Simulation summary

Crystal, Case, Method, Remark, Initial-state ΔBE(Zn 1s) vs. the Zn mean in the defect-free film [eV], Initial-state zinc 1s core-electron binding energy minus that of the same atom without the defect [eV]
amorphous InGaZnO4, "Zn atom (neighbours O at 1.98, 1.99, 1.99 and 2.05 Å; nearest metal Zn at 3.00 Å; 2.2 Å from the defect) at an O vacancy (charge +2; the missing O was bonded to 1 In, 1 Ga and 2 Zn; nearest metals Ga at 2.0 Å, Zn at 2.1 Å, Zn at 2.2 Å, In at 2.4 Å and Ga at 3.5 Å)", r²SCAN, "not checked against measurements; a learned potential made the glass; without the cell's charged background, about 0.2 eV higher per unit of positive charge; with the core hole its sign may differ", 0.86, 0.72